Computed values

GGA-PBE run on WNi in P4/mmm, -2.4% biaxial strain in the (001) plane finished: lowest zone-center optical phonon frequency (negative if imaginary) = 178.0 cm^-1